First-principles data

formula  space group  functional  remark  formation energy referenced to the Imm2 phases of Be2Cd3SSe4 and Be2Zn3SSe4 [meV/atom]
orthorhombic Be2Zn2CdSSe4  Imm2  mBEEF  doubtful: it includes the strain energy of another functional's geometry  7.247